First-principles data

According to DFT-r2SCAN, Al on Si's site next to Ge on Si's site in α-quartz SiO2 (space group P3221) (charge -1, C1 symmetry, local vibrational mode: the only one, mostly of atoms other than the defect's Al, in a phonon gap) (remark: its lab check passed, but had no case like this) has a ¹⁶O → ¹⁸O isotope shift of the harmonic frequency for an O atom 1.74 Å from the defect Al atom of -43.1 cm⁻¹.